First-principles data

Task: estimate the r²SCAN ΔSCF result for a Ti atom (bonded to 5 N at 1.96 to 2.13 Å and 1 O at 2.24 Å; bonded to the added O; 2.0 Å into the electrode from the electrode's outer plane) at O on N's site (4.3 Å into the electrode from the electrode's outer plane) in a stack of amorphous HfO₂ capacitor with TiN(001) electrodes and 5.2 excess O atoms per nm² (remark: atoms' shifts narrowly missed their lab check; one small model of the interface; the stack has a lower, rebuilt form).
Answer: Ti 2p binding energy shift with respect to the same atom without the defect 0.16 eV

Task: estimate the r²SCAN ΔSCF result for Al on Ti's site next to F on O's site in anatase TiO2 (I41/amd) (charge 0, atom: Ti with 5 O at 1.83 to 1.98 Å and 1 F at 2.09 Å, 2.1 Å from the defect) (remark: such values missed their lab check, which had only other elements).
Answer: Ti 2p core-level shift (CLS) referenced to the ideal bulk crystal 0.03 eV, initial-state Ti 2p binding-energy shift with respect to the pristine crystal -0.02 eV and final-state term of the Ti 2p CLS (referenced to the defect-free bulk) 0.05 eV